Calculated properties

Task: estimate the TPSS result for barium hexafluoroplumbate in R-3.
Answer: calculated band gap 3.36 eV

Q: What does DFT-r2SCAN give for Zr4AsN2S in P-6m2?
A: The density of states within about 0.2 eV of the Fermi level is 0.380 states/eV per atom.

Q: What does DFT-PBEsol give for Sr2CuO2F2 in I4/mmm (remark: without LO-TO splitting)?
A: The top optical phonon is 626 cm-1.

Task: estimate the HISS+SOC result for LaAuSi in P63mc (remark: doubtful).
Answer: density of states within about 0.2 eV of the Fermi level 0.333 states/eV per atom

Task: estimate the SCAN result for GaAl2N2Sb in Cm.
Answer: calculated band gap 0.00 eV

Q: What does SCAN+rVV10 give for TaMo in Cmmm?
A: The volume is 16.4 Å³/atom.

Task: estimate the DFT-PBEsol result for In5AlSb5As in P3m1.
Answer: shear modulus (Hill average) 21.92 GPa, Young's modulus (Hill average) 56.71 GPa, elastic constant C11 78.97 GPa, elastic constant C12 31.89 GPa, elastic constant C13 26.52 GPa and elastic constant C33 84.89 GPa

Task: estimate the DFT (LDA) result for SrLaAg2Ge2 in P-3m1.
Answer: density of states within about 0.2 eV of the Fermi level 0.685 states/eV per atom

Task: estimate the PET-OMat-S (machine-learned potential) result for Ti3Zn in P63/mmc.
Answer: elastic constant C44 50.38 GPa, Poisson's ratio (Hill average) 0.302, longitudinal speed of sound in a polycrystal 5.589 km/s, transverse speed of sound in a polycrystal 2.976 km/s and elastic Debye temperature 390.1 K

Q: What does DFT (LDA) give for GaClBrI in P21/m?
A: The energy of formation is -0.98 eV/atom.

Q: What does DFT-r2SCAN give for TaWRu6 in P4/mmm?
A: The phonon-limited resistivity at 300 K is 13.5 μΩ cm.

Q: What does PET-OMAD-S (machine-learned potential) give for HfAlSi in Fdd2?
A: The shear modulus (Hill average) is 29.98 GPa, the Young's modulus (Hill average) is 82.97 GPa, the Poisson's ratio (Hill average) is 0.384, the longitudinal speed of sound in a polycrystal is 4.550 km/s, the transverse speed of sound in a polycrystal is 1.976 km/s and the elastic Debye temperature is 259.2 K.

Task: estimate the DFT-r2SCAN result for Cd2Al2O5 in Ima2 (keeping the Ca2Al2O5 lattice).
Answer: lowest optical phonon at the zone centre (negative if imaginary) -141.9 cm⁻¹, mean electronic relative permittivity 3.888 and long-wavelength refractive index (mean over directions) 1.972

Task: estimate the DFT-PBEsol result for Zr2PdSb3 in P-4m2.
Answer: volume 21.8 Å³/atom

Q: What does DD-r2SCANH give for BaSrH3Br in C2/m?
A: The calculated band gap is 3.98 eV.

Task: estimate the DFT-PBEsol result for Ga3Al2N4Sb in Cm.
Answer: energy of formation -0.52 eV/atom